Calculated properties

[LDA] nickel oxide in Fm-3m, cubic, -0.8% biaxial strain in the (001) plane (remark: not the ground state; doubtful): elastic strain energy = 1.393 meV/atom, average in-plane stress (σxx + σyy)/2 (tensile > 0) = -3.356 GPa
[r²SCAN] BaPdLiGa in R3m, rhombohedral: calculated energy band gap = 0.00 eV
[LDA] In2GaAs3 in C2/m, monoclinic: DOS within ~0.4 eV of EF = 0.332 states/eV per atom
[PET-OMAD-S (machine-learned potential)] LiAg2VS3Se in Cm, monoclinic: polycrystalline shear modulus in the Voigt-Reuss-Hill approximation = 8.04 GPa, E_VRH = 21.12 GPa, ν (Hill average) = 0.314, isotropic aggregate VP = 2.860 km/s, transverse wave speed cT in a polycrystalline solid = 1.490 km/s, Debye temperature derived from elastic moduli = 168.2 K